First-principles data

Task: estimate the r2SCAN+rVV10 shifted to the HSE06 gap result for Cs2ReI4Br2 (C2/m, monoclinic).
Answer: zero-frequency electronic refractive index 2.15, clamped-ion dielectric permittivity ε(∞) 4.63, real refractive index (589 nm) 2.39, long-wavelength refractive-index anisotropy 0.135, birefringence Δn at 589 nm 0.299 and energy at which direct absorption first reaches 1 per micrometre 2.41 eV

Task: estimate the r2SCAN shifted to the HSE06 gap result for SrTaF7 (P2_1/m, monoclinic).
Answer: zero-frequency electronic refractive index 1.55, clamped-ion dielectric permittivity ε(∞) 2.41, real refractive index (589 nm) 1.56, long-wavelength refractive-index anisotropy 0.012, birefringence Δn at 589 nm 0.012 and Abbe number (ν_d) 81

Q: What does r2SCAN+rVV10 shifted to the HSE06 gap give for C21H34O4SSi (P1)?
A: The zero-frequency electronic refractive index is 1.65, the clamped-ion dielectric permittivity ε(∞) is 2.72, the real refractive index (589 nm) is 1.67, the long-wavelength refractive-index anisotropy is 0.111, the birefringence Δn at 589 nm is 0.127 and the Abbe number (ν_d) is 40.

Task: estimate the r2SCAN shifted to the HSE06 gap result for TlBiCr2O8 (P-3, trigonal).
Answer: zero-frequency electronic refractive index 2.21, clamped-ion dielectric permittivity ε(∞) 4.88, real refractive index (589 nm) 2.35, long-wavelength refractive-index anisotropy 0.008, birefringence Δn at 589 nm 0.027 and Abbe number (ν_d) 9.9

Task: estimate the r2SCAN+rVV10 shifted to the HSE06 gap result for 3R-molybdenum sulfoselenide.
Answer: zero-frequency electronic refractive index 3.56, clamped-ion dielectric permittivity ε(∞) 12.7, real refractive index (589 nm) 4.48, long-wavelength refractive-index anisotropy 0.771, birefringence Δn at 589 nm 1.639 and energy at which direct absorption first reaches 1 per micrometre 2.02 eV

Task: estimate the r2SCAN shifted to the HSE06 gap result for Ba5(AsO4)2(SO4)S (Pm, monoclinic).
Answer: zero-frequency electronic refractive index 1.80, clamped-ion dielectric permittivity ε(∞) 3.24, real refractive index (589 nm) 1.83, long-wavelength refractive-index anisotropy 0.017, birefringence Δn at 589 nm 0.020 and Abbe number (ν_d) 39

Q: What does r2SCAN shifted to the HSE06 gap give for Si(SeO3)2 (P2_1/c, monoclinic)?
A: The zero-frequency electronic refractive index is 1.82, the clamped-ion dielectric permittivity ε(∞) is 3.30, the real refractive index (589 nm) is 1.84, the long-wavelength refractive-index anisotropy is 0.087, the birefringence Δn at 589 nm is 0.093 and the Abbe number (ν_d) is 43.

Task: estimate the r2SCAN+rVV10 shifted to the HSE06 gap result for C12H28O4P2Se4 (P-1, triclinic).
Answer: zero-frequency electronic refractive index 1.79, clamped-ion dielectric permittivity ε(∞) 3.20, real refractive index (589 nm) 1.85, long-wavelength refractive-index anisotropy 0.349, birefringence Δn at 589 nm 0.466 and Abbe number (ν_d) 13

Q: What does r2SCAN+rVV10 shifted to the HSE06 gap give for Cs2PbCd2Te4 (C2/m, monoclinic)?
A: The zero-frequency electronic refractive index is 2.66, the clamped-ion dielectric permittivity ε(∞) is 7.06, the real refractive index (589 nm) is 3.01, the long-wavelength refractive-index anisotropy is 0.099, the birefringence Δn at 589 nm is 0.178 and the energy at which direct absorption first reaches 1 per micrometre is 2.42 eV.

Q: What does r2SCAN+rVV10 shifted to the HSE06 gap give for C10H11N3O (Cc, monoclinic)?
A: The zero-frequency electronic refractive index is 1.84, the clamped-ion dielectric permittivity ε(∞) is 3.40, the real refractive index (589 nm) is 1.95, the long-wavelength refractive-index anisotropy is 0.609, the birefringence Δn at 589 nm is 0.793 and the energy at which direct absorption first reaches 1 per micrometre is 3.37 eV.

Task: estimate the r2SCAN shifted to the HSE06 gap result for Cs4Ga5Al (C2).
Answer: zero-frequency electronic refractive index 3.21, clamped-ion dielectric permittivity ε(∞) 10.3, real refractive index (589 nm) 3.56, long-wavelength refractive-index anisotropy 0.637, birefringence Δn at 589 nm 0.589 and energy at which direct absorption first reaches 1 per micrometre 0.82 eV

Q: What does r2SCAN+rVV10 shifted to the HSE06 gap give for KVPS5 (C2/m, monoclinic)?
A: The zero-frequency electronic refractive index is 2.45, the clamped-ion dielectric permittivity ε(∞) is 5.99, the real refractive index (589 nm) is 2.54, the long-wavelength refractive-index anisotropy is 0.384, the birefringence Δn at 589 nm is 0.188 and the energy at which direct absorption first reaches 1 per micrometre is 1.49 eV.

Task: estimate the r2SCAN+U+rVV10 shifted to the HSE06 gap result for CoFe2Br8 (C2/m, monoclinic).
Answer: zero-frequency electronic refractive index 2.04, clamped-ion dielectric permittivity ε(∞) 4.18, real refractive index (589 nm) 2.20, long-wavelength refractive-index anisotropy 0.180, birefringence Δn at 589 nm 0.274 and Abbe number (ν_d) 6.4

Q: What does r2SCAN shifted to the HSE06 gap give for K2Cu(SeO4)2 (P-1, triclinic)?
A: The zero-frequency electronic refractive index is 1.58, the clamped-ion dielectric permittivity ε(∞) is 2.49, the real refractive index (589 nm) is 1.60, the long-wavelength refractive-index anisotropy is 0.079, the birefringence Δn at 589 nm is 0.090 and the Abbe number (ν_d) is 45.

Task: estimate the r2SCAN+rVV10 shifted to the HSE06 gap result for PtO2N2 (R-3m, rhombohedral).
Answer: zero-frequency electronic refractive index 2.14, clamped-ion dielectric permittivity ε(∞) 4.56, real refractive index (589 nm) 2.22, long-wavelength refractive-index anisotropy 0.329, birefringence Δn at 589 nm 0.397 and Abbe number (ν_d) 17

Q: What does r2SCAN shifted to the HSE06 gap give for KY2AgS4 (Cmcm)?
A: The zero-frequency electronic refractive index is 2.34, the clamped-ion dielectric permittivity ε(∞) is 5.46, the real refractive index (589 nm) is 2.48, the long-wavelength refractive-index anisotropy is 0.081, the birefringence Δn at 589 nm is 0.099 and the energy at which direct absorption first reaches 1 per micrometre is 2.69 eV.

Q: What does r2SCAN shifted to the HSE06 gap give for Ba3DyRhO6 (R-3c, rhombohedral)?
A: The zero-frequency electronic refractive index is 2.10, the clamped-ion dielectric permittivity ε(∞) is 4.41, the real refractive index (589 nm) is 2.16, the long-wavelength refractive-index anisotropy is 0.104, the birefringence Δn at 589 nm is 0.118 and the Abbe number (ν_d) is 26.

Task: estimate the r2SCAN+rVV10 shifted to the HSE06 gap result for CsRb2Bi2Cl9 (P-3m1, trigonal).
Answer: zero-frequency electronic refractive index 1.90, clamped-ion dielectric permittivity ε(∞) 3.61, real refractive index (589 nm) 1.97, long-wavelength refractive-index anisotropy 0.011, birefringence Δn at 589 nm 0.013 and Abbe number (ν_d) 16

Q: What does r2SCAN shifted to the HSE06 gap give for Cs2PtHgH6 (P-3m1, trigonal)?
A: The zero-frequency electronic refractive index is 1.74, the clamped-ion dielectric permittivity ε(∞) is 3.03, the real refractive index (589 nm) is 1.80, the long-wavelength refractive-index anisotropy is 0.037, the birefringence Δn at 589 nm is 0.051 and the Abbe number (ν_d) is 18.

Task: estimate the r2SCAN shifted to the HSE06 gap result for CsLaP4O12 (P2_1, monoclinic).
Answer: zero-frequency electronic refractive index 1.56, clamped-ion dielectric permittivity ε(∞) 2.44, real refractive index (589 nm) 1.57, long-wavelength refractive-index anisotropy 0.009, birefringence Δn at 589 nm 0.010 and Abbe number (ν_d) 73

Q: What does r2SCAN+U shifted to the HSE06 gap give for KCoSnO4 (P2/m, monoclinic)?
A: The zero-frequency electronic refractive index is 1.89, the clamped-ion dielectric permittivity ε(∞) is 3.56, the real refractive index (589 nm) is 1.94, the long-wavelength refractive-index anisotropy is 0.205, the birefringence Δn at 589 nm is 0.236 and the Abbe number (ν_d) is 25.

Q: What does r2SCAN+rVV10 shifted to the HSE06 gap give for LiUO2(PO4)·4H2O (P4/n, tetragonal)?
A: The zero-frequency electronic refractive index is 1.60, the clamped-ion dielectric permittivity ε(∞) is 2.56, the real refractive index (589 nm) is 1.62, the long-wavelength refractive-index anisotropy is 0.090, the birefringence Δn at 589 nm is 0.088 and the Abbe number (ν_d) is 50.

Task: estimate the r2SCAN+rVV10 shifted to the HSE06 gap result for Bi(NO3)(SeO3) (C2/c, monoclinic).
Answer: zero-frequency electronic refractive index 1.97, clamped-ion dielectric permittivity ε(∞) 3.89, real refractive index (589 nm) 2.02, long-wavelength refractive-index anisotropy 0.218, birefringence Δn at 589 nm 0.234 and Abbe number (ν_d) 29

Task: estimate the r2SCAN+U shifted to the HSE06 gap result for TlUGeO5 (C2/c, monoclinic).
Answer: zero-frequency electronic refractive index 2.01, clamped-ion dielectric permittivity ε(∞) 4.06, real refractive index (589 nm) 2.07, long-wavelength refractive-index anisotropy 0.040, birefringence Δn at 589 nm 0.042 and Abbe number (ν_d) 26